First-principles data

At the ωB97M-V/SMD//B3LYP-D4 level, the aqueous Ge(GeH3)(SiH3)(OH)-SiH3 + OH⁻ reaction (Ge–Si cleavage, SiGe cluster model) (3 additional explicit H₂O, etchant at 1 mol L⁻¹, associative reaction path) (remark: this method missed its lab check) shows an electronic energy of the reactant complex relative to the isolated reactants of -52.8 kJ/mol, an electronic energy of the first transition structure (Ge–O formation accompanied by H transfer) measured from the reactants at infinite separation of -29.6 kJ/mol, a ΔE_elec of the first intermediate (adduct) vs. separated reactants of -38.3 kJ/mol, an electronic energy of the second intermediate (bond cleaved, new group on the central atom) relative to the separated reactants of 9.2 kJ/mol, an electronic energy of TS3 (H transfer) relative to the separated reactants of 36.1 kJ/mol and an electronic energy of the product complex relative to the isolated reactants of -55.0 kJ/mol.
According to optB88-vdW//rev-vdW-DF2, SiH3SiH2SiH2 on Si-terminated Mo3Si(110) (remark: the same calculation in rev-vdW-DF2 missed its lab check; an adsorbate has partly split) has a ΔEf [SiH4(g)/H2(g) reference] of -1.69 eV.